DFT (PBEsol) run on diffusion of the pair of substitutional S and a vacancy on Si sites along the (011) twin boundary in MnP-type NiSi (remark: not checked against measurements) finished: E_seg relative to the same defect in bulk NiSi (negative = bound) = -0.30 eV